## half-Heusler TaIrGe
AK13 results
electron effective mass: 0.29 mₑ

## MgIn$_2$SnO$_6$ (space group P$\bar{3}$m1, trigonal)
r²SCAN+rVV10 results
electron effective mass: 0.17 mₑ

## CsRbNaIrCl6 (space group F-43m)
vdW-DF3-opt2 results
electron effective mass: 0.64 mₑ

## BaCdO$_2$ (space group P3$_1$21, trigonal)
BEEF-vdW results
electron effective mass: 0.42 mₑ

## CuZnInSe$_3$ (space group Cm, monoclinic)
HSE results
electron effective mass: 0.10 mₑ

## Li2SrSnTe3Se (space group Cm)
GGA-PBEsol results
electron effective mass: 0.31 mₑ

## PoAlGaO$_4$ (space group I$\bar{4}$m2, tetragonal)
r²SCAN results
electron effective mass: 0.49 mₑ

## CsBrF$_2$ (space group P6$_3$/mmc, hexagonal)
BEEF-vdW results
electron effective mass: 1.25 mₑ